- bare Ti(0001), C atom (in C5H7O; bonded to 2 C, and to 3 Ti of the surface) of reacted acetylacetone (enol) (split into C5H7O (on Ti), O (on Ti) and H (on Ti)), coverage 0.84 per nm²: r²SCAN+rVV10 (remark: other products may be lower) shortest bond length C-C 1.40 Å, longest bond length C-C 1.51 Å, shortest bond length C-Ti (to the surface) 2.13 Å, longest bond length C-Ti (to the surface) 2.68 Å, height above the adsorbate-free surface's top heavy atom 1.7 Å
- fluorinated monoclinic HfO2(-111), with 18.3 F per nm², C atom (bonded to 2 C and F; one of 2 alike) of intact adsorbed hexafluorobutadiene, coverage 0.76 per nm²: r²SCAN+rVV10 (remark: the surface is metastable, as it has a lower form) shortest bond length C-C 1.33 Å, longest bond length C-C 1.43 Å, bond length C-F 1.35 Å, height above the adsorbate-free surface's top heavy atom 1.8 Å